Computed values

Within HSE, Ru on Ti's site in rutile TiO2 (P42/mnm) (charge 0, spin 1, about D2h symmetry, nucleus: Ru with 6 O at 1.94 to 2.00 Å, part of the defect and with the most spin) (remark: transition-metal guests' couplings missed their lab check; the orbital term is left out, and may be large) is found to have a ¹⁰¹Ru isotropic hyperfine constant of 76.8 MHz and a ¹⁰¹Ru anisotropic hyperfine constant b (A∥ = a + 2b) of -18.3 MHz.